Computed values

[LDA] Sc3Si5 on Si, 1/3 In in plane 2, doped to 3 × 10²⁰ cm⁻³: Schottky barrier height for electrons = 0.275 eV, work of separation W_sep = 2.75 J/m², depth at which the Fermi level lies in the slab's own bands = 0.00 eV, log10 of ρc for the p-type contact = -8.96 Ω cm²
[r²SCAN] PrIr4B4 (P42/n), interstitial H (remark: 4f moments left out): Eb of one added H atom = -0.75 eV, lattice volume expansion due to a single hydrogen interstitial = 3.0 Å^3, M_tot(host cell + one H atom) − M_tot(host cell) = 0.00 μ_B